| compound | symmetry | case | experiment | method | result |
|---|---|---|---|---|---|
| Ga4Al3As7 | Cm | Cm order with 43% unlike pairs | - | MACE-MPA-0 (machine-learned potential) | E_rel (reference: Cm ordering, 48% unlike pairs) 0.206 meV/atom |
| rhombohedral Zn7SeTe6 | R-3m | - | - | DFT (PBE) | calculated Eg 0.0 eV |
| orthorhombic NaO4Cl | Cmcm | - | formation enthalpy = -383.3 kJ/mol (298 K) | DFT (PBEsol) | heat of formation -0.7 eV/atom |
| triclinic NiTa2O6 | P-1 | - | - | PBEsol0 | total magnetic moment per atom 0.2 μB per atom |
| tetragonal LuYTi2O6 | P4/mmm | - | - | DFT (PBE) | volume 12 Å^3/atom |
| alpha-quartz SiO2 | - | P = 8 GPa | SiO2 (quartz, P3121) at ambient pressure: band gap = 9.0 eV (approximate) | HSEsol | calculated Eg 8.2 eV |
| orthorhombic SrPbTi2O6 | Imm2 | - | - | MACE-MPA-0 (machine-learned potential) | volume 13 Å^3/atom |
| orthorhombic HfZrTi2Si8 | C222 | - | - | PET-OMat-S (machine-learned potential) | Voigt–Reuss–Hill shear modulus 90.39 GPa; polycrystalline Young's modulus (Hill) 219.7 GPa; Voigt-Reuss-Hill Poisson ratio ν_VRH 0.215; polycrystalline longitudinal sound velocity 6.854 km s⁻¹; transverse wave speed cT in a polycrystalline solid 4.129 km s⁻¹; ΘD (elastic) 546.4 K |
| In3PAs2 | P3m1 | - | - | PET-MAD-S 1.6 (machine-learned potential) | heat of formation -0.4 eV/atom |
| orthorhombic Ba2In2O5 | - | ε = +2% along [100], all other strain components zero | - | DFT (PBEsol) | electron effective mass m* 0.24 m_0 |
| monoclinic Zn2SSe | Cm | +5.4% shear, axes [001] and [010] | - | DFT (PBE) | calculated Eg 1.6 eV |
| NbWTi2O8 | Immm | +4.5% uniaxial strain along [100] | - | r2SCAN meta-GGA | distance from Ti to its farthest first-shell neighbor 2.007 Å; average lateral strain -1.437 % |
| MnFe6Pt | P4/mmm | +1% uniaxial strain along [110] | - | DFT (PBE) | DOS near EF (about ±0.2 eV) 1.072 states/eV per atom; spin polarisation of the electronic states near the Fermi level 16.04 %; maximum local spin moment 2.407 Bohr magnetons |
| tetragonal BaTiO3 | P4mm | - | band gap = 3.2 eV (tetragonal) | vdW-DF-C09 | calculated Eg 1.8 eV |
| monoclinic PbCdSn2S4 | C2/m | biaxial ε∥ = -0.75%, (100) plane | - | DFT (PBEsol) | a-axis lattice constant 13.38 Å; length of lattice vector b 4.020 Å; unit-cell edge length c 7.021 Å; mass density 6.126 g/cm^3; average nearest-neighbor distance ⟨dNN⟩ 2.765 Å; minimum first-shell coordination distance d_min of Cd 2.743 Å |
| tetragonal Ba3Hf2SnO9 | P4/mmm | - | - | DFT (PBE) | calculated Eg 2.3 eV |